Calculated properties

According to r²SCAN+U+rVV10, GaWCl<sub>8</sub> [Cmcm] has a cell volume per atom of 26.3 Å³/atom.

At the PBE level, Y<sub>3</sub>Cu<sub>2</sub> [P4/mbm] shows a magnetic moment of 0.00 Bohr magnetons per atom.

At the r²SCAN+rVV10 level, CuPt-ordered In<sub>2</sub>SbAs shows a formation enthalpy of -0.25 eV atom⁻¹.

At the r²SCAN+U level, CeScPaO6 [Cmcm] shows a magnetic moment of 0.00 Bohr magnetons per atom.